Computed values

1. dissociation of adsorbed CH₃CH₂OH into adsorbed CH₃CH₂O and H on Ir(111) at an EtCp precoverage of 1.9 nm⁻², surface cell area 1.61 nm²: optB88-vdW//rev-vdW-DF2 (remark: the same calculation in rev-vdW-DF2 missed its lab check on clean surfaces' barriers) E_TS − E_IS, with the adsorbed reactant as initial state 0.77 eV, E_a of the reverse step, with the products adsorbed apart as the reference 0.55 eV
2. a-InGaO (In:Ga = 2:1), O atom (bonded to 1 In and 2 Ga; 2.67 Å from the defect) at interstitial H (charge +1; as a hydroxyl; nearest metals In at 2.3 Å, In at 2.6 Å, In at 2.7 Å, In at 2.7 Å and Ga at 3.0 Å): r2SCAN (remark: not checked against measurements; a learned potential made the glass; without the cell's charged background, about 0.2 eV higher per unit of positive charge; with the core hole its sign may differ) O 1s binding energy shift in the initial-state approximation, relative to the O mean in the pristine film 0.47 eV, change in the atom's initial-state O 1s binding energy on introducing the defect -0.08 eV
3. Ge(100)-(2×1), with one H on each dimer atom, etch step (*Ge)2(*GeH)GeH + N2O(g) → (*Ge)2GeH-O-*GeH + N2(g) (N2O inserting O into the Ge-Ge dimer bond), 1.28 nm² cell: transition-state theory on r2SCAN+rVV10 (remark: this method missed its lab check on barriers; a lower path may exist) log₁₀[r(1 Torr, 25 °C)/s⁻¹] for reaction from the gas phase (r per free site) -22.4, log₁₀[r(1 Torr, 250 °C)/s⁻¹] for reaction from the gas phase (r per free site) -11.6, log₁₀[r(1 Torr, 600 °C)/s⁻¹] for reaction from the gas phase (r per free site) -5.6, log10 of the forward rate constant (s⁻¹) at 25 °C, starting from the adsorbed reactant -15.4, log10 of the forward rate constant (s⁻¹) at 250 °C, starting from the adsorbed reactant -3.7
4. 4H-SiC(0001) (top Si atoms each bonded to one H) after replacing 3.1 H/nm² with Br, reaction H(surface) + HBr(g) → Br(surface) + H2(g), 0.98 nm² surface cell: (RPA+rSE)@PBEsol//r2SCAN+rVV10 (remark: r2SCAN+rVV10 missed its lab check on metals; on the hexagonally stacked one of this polytype's two terraces) avg. reaction energy, zero to current coverage -1.00 eV
5. orthorhombic (Pca2_1) HfO₂(111) ferroelectric capacitor with Ru(0001) electrodes at zero bias, 6 cation planes thick, hcp Ru strained to fit the film, abrupt single-domain model, polarization counted from cubic fluorite, with 1/2 O removed and 1/2 F added for each outermost cation at its top interface: PBEsol on r2SCAN+rVV10 geometries (remark: not checked against measurements) change in mean electron barrier of both interfaces on polarization reversal (P_up − P_down) 0.03 eV, energy per unit area for upward polarization relative to downward -0.09 J m-2
6. HCl/Cu₂O(111) (7.3 molecules nm⁻² adsorbed on the clean surface), reaction HCl(g) → HCl(surface, split or whole), 1.24 nm² surface cell: RPA@PBEsol//r2SCAN+rVV10 (remark: not checked against measurements; a rebuilt layer, which a real surface needn't reach) avg. reaction energy, zero to current coverage -1.39 eV
7. cubic diamond (C), substitutional Au, total spin moment of 3 μB in the 0 charge state and 2 μB in the -1 charge state: HISS (remark: this method missed its lab check) acceptor ionization energy (-/0) 3.86 eV, E_c − ε(-/0) 2.16 eV
8. supported Zn cluster (6 atoms) on clean TiO₂(110) in the rutile structure, unreacted with the surface: r2SCAN+rVV10 (remark: this method missed its lab check; depends on the slab's thickness; the flat form isn't level) E(heaped or upright) − E(flat-lying) 0.11 eV
9. AbBcA BaCcB configuration of double-layer In₂S₃ (α-In₂Se₃ structure type, outer cations tetrahedral, inner cations octahedral), anion sites in capitals, lowest plane first, at a biaxial strain of -4%: LDA (remark: not checked against measurements; a layer's own planes slip at some shifts, so it may keep its form only by symmetry) interlayer distance between facing atomic planes 2.847 Å, change in electrostatic potential from the bottom vacuum to the top vacuum 17.2 mV, ω_shear (rigid layers) 14.3 1/cm, rigid-layer LBM frequency 25.5 1/cm, average electrostatic potential at the top-layer atoms relative to the bottom-layer atoms 17.4 mV
10. hydroxylated monoclinic HfO2(-111), with 2.3 terminal OH and 2.3 bridging OH per nm², N atom (in C10H24N3W; bonded to C and W) of the adsorbed product of the step O-H* + W(NtBu)2(NMe2)2 → O-W(NtBu)2(NMe2)* + HNMe2, coverage 0.76 per nm²: r2SCAN+rVV10 (remark: the product may have lower forms) N-C bond distance 1.44 Å, N-W bond distance 1.75 Å, vertical position with respect to the top non-H surface atom prior to adsorption 2.4 Å
11. crystalline Si₃Ge (P-4m2) with 7.5×10²⁰ cm⁻³ of Pb impurities at 2.08% Si-site occupancy, chemically ordered alloy, supercell of neutral dopants, mm2 dopant site with 2 Si and 2 Ge nearest neighbors, lattice constants from undoped r2SCAN, SOC not included: r2SCAN (remark: not checked against measurements; another form is close in energy, and other methods may prefer it) doping-induced valence band edge shift (aligned at the host cores) 0.049 eV, valence-band-edge spectral weight after doping 96 %, Pb-projected weight of the valence-band edge 3.7 %, energy shift of the bottom of the conduction band on doping, with the cores of the host atoms lined up 0.008 eV, fraction of spectral weight preserved at the conduction band edge 97 %, projection of the CBM state onto Pb 1.1 %
12. SrTiO₃ (amorphous), reaction Ti-O + H2 → Ti-H + H-O of one molecule with one Ti-O bond, at one 1.84 Å bond picked for a low product, with the attacked Ti bonded to 5 O, and the leaving O to 1 Ti and 4 Sr at angles of 89°, 95°, 105° and 159° to the bond, with the molecule beside it, before it reacts: r2SCAN+rVV10 (remark: a learned potential made the glass; other bonds change too) Bader effective charge of the Ti being attacked 2.22 e, Bader charge of the leaving oxygen -1.32 e, atoms-in-molecules (AIM) net charge of the molecule's attacking hydrogen -0.06 e, Bader effective charge of the H atom that undergoes transfer 0.02 e